Calculated properties

MgCu2GeSe4 in I-42m, -3% uniaxial strain along [001] by revPBE0 => theoretical minimum direct band gap 1.915 eV
Co₄Rh in I4/m, #87, (001)-plane biaxial strain: +2%, cell clamped out of plane by SevenNet-l3i5 (machine-learned potential) (remark: without LO-TO splitting) => maximum zone-center phonon frequency (no LO-TO splitting) 237 cm^-1
La₂Ge₂Se in R-3m, #166, at 8 GPa by r²SCAN+SOC => density of states within about 0.2 eV of the Fermi energy 0.317 states/eV per atom
V₂CAs₂ in C2/m, #12 by N12-SX => theoretical bandgap energy 0.00 eV
Nb₃Fe₂Pd in P4/mmm, #123 by GAM => density of states within about 0.4 eV of the Fermi energy 1.107 states/eV per atom, spin polarization near the Fermi level 5.11 %, highest spin moment of any atom 2.187 μ_B
V₅NbC₂N₄ in Amm2, #38 by r2SCAN meta-GGA => D_calc 6.122 g cm⁻³, mean nearest-neighbour (NN) spacing 1.975 Å, cell parameter a 5.427 Å, cell parameter along the b axis 8.578 Å, unit-cell edge length c 4.984 Å, average V-site bond length (first coordination sphere) 2.025 Å
SnGeTe in P4/nmm, #129 by AM05 => bulk modulus K 44 GPa
ZrIrCoAl in F-43m, #216 by DFT-LDA => mean atomic volume 14.4 Å³ per atom
La₂SnN in R-3m, #166, at the lattice parameters of Y₂SnN by GGA-PBEsol (remark: doubtful) => Drude ħω_p (c-axis component) 3.286 eV, c-axis resistivity scaling figure of merit (ρ0λ) 18.00 10⁻¹⁶ Ω m²
Mn₂RhGe in P4/mmm, #123 by GGA-PBEsol => formation energy from the elements -0.19 eV per atom
Ca₂Au₂PSb in P3m1, #156 by MS2 => theoretical bandgap energy 0.00 eV
scandium tantalate in I-4m2, #119, ε_[001] = -0.75%, uniaxial by r2SCAN meta-GGA => mean atomic volume 13.2 Å³ per atom
Cs₃Au₂I in Immm, #71 by r²SCAN+D3(BJ)-ATM+SOC => mean atomic volume 50.4 Å³ per atom
Au₂SnBi₂ in P2₁/m, #11 by GGA-PBEsol => cell parameter a 5.727 Å, cell parameter along the b axis 4.317 Å, unit-cell edge length c 10.52 Å, D_calc 11.89 g cm⁻³, mean nearest-neighbour (NN) spacing 2.799 Å, conventional-cell β 91.23 deg
Ru3Cu in Pmmm by GGA-PBEsol => lowest zone-center optical phonon frequency (negative if imaginary) 133.1 cm^-1, EPC constant λ 0.729, electron mean free path (EMFP) at 300 K 3.101 nm
chalcopyrite copper indium sulfide, -1.5% biaxial strain parallel to (001) by GGA-PBEsol => strain energy 2.154 meV/atom, average in-plane normal stress (+ tensile, − compressive) -1.126 GPa